Computed values

Sr4Cd3Tl [I4/mmm] | r²SCAN | Drude plasma frequency calculated with r2SCAN 3.92 eV | r2SCAN electron-phonon resistivity at 77 K in the Ziman approximation 7.45 uOhm cm | Drude relaxation time at 300 K 9.8 fs | temperature coefficient of resistivity (TCR) due to electron-phonon scattering at 300 K, calculated with r2SCAN 0.339 % per K | r2SCAN electrical resistivity anisotropy ratio (max/min) 1.09 | electrical resistivity due to phonon scattering at 300 K in the direction of highest conductivity, calculated with r²SCAN 30.56 uOhm cm
Ta2V3Si [P63/mmc] | the bands' velocities (r2SCAN, with PBEsol's spin-orbit correction) | Drude plasma frequency calculated with r2SCAN 3.23 eV
Ta4W3Ru [Pmmm] | the bands' velocities (r2SCAN, with PBEsol's spin-orbit correction) | Drude plasma frequency calculated with r2SCAN 5.42 eV
Ca3MgH2 [Cmcm] | r²SCAN | Drude plasma frequency calculated with r2SCAN 2.86 eV | ρ(300 K) for 8 nm × 8 nm wire from r2SCAN 28.5 uOhm cm | r2SCAN electron-phonon resistivity at 77 K in the Ziman approximation 4.78 uOhm cm | electron transport lifetime τtr at 300 K (Drude model, r2SCAN) 20.5 fs | temperature coefficient of the phonon-limited resistivity at 300 K 0.383 % per K | r2SCAN electrical resistivity anisotropy ratio (max/min) 2.90
Pr2ZnBi4 [P-4m2] | r²SCAN | Drude plasma frequency calculated with r2SCAN 4.88 eV | ρ(300 K) for 8 nm × 8 nm wire from r2SCAN 38.5 uOhm cm | r2SCAN electron-phonon resistivity at 77 K in the Ziman approximation 4.76 uOhm cm | Drude relaxation time at 300 K 9.4 fs | temperature coefficient of resistivity (TCR) due to electron-phonon scattering at 300 K, calculated with r2SCAN 0.342 % per K | r2SCAN electrical resistivity anisotropy ratio (max/min) 4.31
DyPd8P2 [C2/m] | r²SCAN | Drude plasma frequency calculated with r2SCAN 3.52 eV | ρ(300 K) for 8 nm × 8 nm wire from r2SCAN 48.1 uOhm cm | r2SCAN electron-phonon resistivity at 77 K in the Ziman approximation 5.21 uOhm cm | electron transport lifetime τtr at 300 K (Drude model, r2SCAN) 14.1 fs | temperature coefficient of the phonon-limited resistivity at 300 K 0.356 % per K | r2SCAN electrical resistivity anisotropy ratio (max/min) 1.32
BaPd5P3 [Cmcm] | r²SCAN | Drude plasma frequency calculated with r2SCAN 2.55 eV | ρ(300 K) for 8 nm × 8 nm wire from r2SCAN 67.5 uOhm cm | r2SCAN electron-phonon resistivity at 77 K in the Ziman approximation 16.07 uOhm cm | electron transport lifetime τtr at 300 K (Drude model, r2SCAN) 8.6 fs | temperature coefficient of resistivity (TCR) due to electron-phonon scattering at 300 K, calculated with r2SCAN 0.358 % per K | r2SCAN electrical resistivity anisotropy ratio (max/min) 3.43
Zr4NbC5 [I4/mmm] | r²SCAN | Drude plasma frequency calculated with r2SCAN 4.35 eV | ρ(300 K) for 8 nm × 8 nm wire from r2SCAN 30.2 uOhm cm | r2SCAN electron-phonon resistivity at 77 K in the Ziman approximation 2.82 uOhm cm | electron transport lifetime τtr at 300 K (Drude model, r2SCAN) 9.7 fs | temperature coefficient of resistivity (TCR) due to electron-phonon scattering at 300 K, calculated with r2SCAN 0.440 % per K | r2SCAN electrical resistivity anisotropy ratio (max/min) 1.34
B1 vanadium(IV) carbide | r²SCAN | Drude plasma frequency calculated with r2SCAN 6.30 eV | ρ(300 K) for 8 nm × 8 nm wire from r2SCAN 39.7 uOhm cm | r2SCAN electron-phonon resistivity at 77 K in the Ziman approximation 3.63 uOhm cm | electron transport lifetime τtr at 300 K (Drude model, r2SCAN) 3.6 fs | temperature coefficient of resistivity (TCR) due to electron-phonon scattering at 300 K, calculated with r2SCAN 0.406 % per K | r2SCAN electrical resistivity anisotropy ratio (max/min) 1.00
Tb3Dy2Te6 [C2/m] | r²SCAN | Drude plasma frequency calculated with r2SCAN 3.87 eV | ρ(300 K) for 8 nm × 8 nm wire from r2SCAN 62.8 uOhm cm | r2SCAN electron-phonon resistivity at 77 K in the Ziman approximation 8.79 uOhm cm | electron transport lifetime τtr at 300 K (Drude model, r2SCAN) 8.0 fs | temperature coefficient of resistivity (TCR) due to electron-phonon scattering at 300 K, calculated with r2SCAN 0.343 % per K | r2SCAN electrical resistivity anisotropy ratio (max/min) 1.39
LaNi4Zn8 [I4/mmm] | r²SCAN | Drude plasma frequency calculated with r2SCAN 4.63 eV | ρ(300 K) for 8 nm × 8 nm wire from r2SCAN 31.8 uOhm cm | phonon-limited electrical resistivity at 77 K from the Ziman formula 4.82 uOhm cm | electron transport lifetime τtr at 300 K (Drude model, r2SCAN) 8.6 fs | temperature coefficient of resistivity (TCR) due to electron-phonon scattering at 300 K, calculated with r2SCAN 0.353 % per K | r2SCAN electrical resistivity anisotropy ratio (max/min) 2.34
Ca2Pt7InP3 [I-4m2] | r²SCAN | Drude plasma frequency calculated with r2SCAN 2.51 eV | ρ(300 K) for 8 nm × 8 nm wire from r2SCAN 70.3 uOhm cm | r2SCAN electron-phonon resistivity at 77 K in the Ziman approximation 13.43 uOhm cm | electron transport lifetime τtr at 300 K (Drude model, r2SCAN) 10.6 fs | temperature coefficient of the phonon-limited resistivity at 300 K 0.360 % per K | r2SCAN electrical resistivity anisotropy ratio (max/min) 6.45
Ho4BBr5 [C2/m] | r²SCAN | Drude plasma frequency calculated with r2SCAN 2.17 eV | ρ(300 K) for 8 nm × 8 nm wire from r2SCAN 52.0 uOhm cm | phonon-limited electrical resistivity at 77 K from the Ziman formula 19.91 uOhm cm | electron transport lifetime τtr at 300 K (Drude model, r2SCAN) 10.6 fs | temperature coefficient of resistivity (TCR) due to electron-phonon scattering at 300 K, calculated with r2SCAN 0.359 % per K | r2SCAN electrical resistivity anisotropy ratio (max/min) 14.38
Y5SiS4 [I4/m] | r²SCAN | Drude plasma frequency calculated with r2SCAN 4.96 eV | ρ(300 K) for 8 nm × 8 nm wire from r2SCAN 31.4 uOhm cm | r2SCAN electron-phonon resistivity at 77 K in the Ziman approximation 2.82 uOhm cm | electron transport lifetime τtr at 300 K (Drude model, r2SCAN) 9.9 fs | temperature coefficient of resistivity (TCR) due to electron-phonon scattering at 300 K, calculated with r2SCAN 0.371 % per K | r2SCAN electrical resistivity anisotropy ratio (max/min) 1.18
H-phase Ti2AlC | r²SCAN | Drude plasma frequency calculated with r2SCAN 3.95 eV | ρ(300 K) for 8 nm × 8 nm wire from r2SCAN 16.8 uOhm cm | r2SCAN electron-phonon resistivity at 77 K in the Ziman approximation 0.66 uOhm cm | electron transport lifetime τtr at 300 K (Drude model, r2SCAN) 28.1 fs | temperature coefficient of resistivity (TCR) due to electron-phonon scattering at 300 K, calculated with r2SCAN 0.449 % per K | r2SCAN electrical resistivity anisotropy ratio (max/min) 3.95
Sc2Ir3Al [Cmmm] | r²SCAN | Drude plasma frequency calculated with r2SCAN 2.01 eV | r2SCAN electron-phonon resistivity at 77 K in the Ziman approximation 0.73 uOhm cm | electron transport lifetime τtr at 300 K (Drude model, r2SCAN) 247.5 fs | temperature coefficient of the phonon-limited resistivity at 300 K 0.377 % per K | r2SCAN electrical resistivity anisotropy ratio (max/min) 3.37 | electrical resistivity due to phonon scattering at 300 K in the direction of highest conductivity, calculated with r²SCAN 2.63 uOhm cm